First-principles data

crystal & space group & functional & average imaginary part of the interband relative permittivity (800–2500 nm) \\
\hline
Zn3PdBa2Ge4 & P-4m2 & r2SCAN meta-GGA & 35 \\
RhMn2Ta3 & P4/mmm & r2SCAN meta-GGA & 41 \\
Ta4AgTe8 & R-3m & r²SCAN+rVV10 & 16 \\
GaSc6S5 & C2/m & r2SCAN meta-GGA & 10 \\
Au3Mn & P4/mmm & r2SCAN meta-GGA & 37 \\
YCoRu2C & P4/mmm & r2SCAN meta-GGA & 24 \\
Sc8P3Te4S & R-3m & r2SCAN meta-GGA & 8.3 \\
Ca3Au2Sn3 & Cmcm & r2SCAN meta-GGA & 18 \\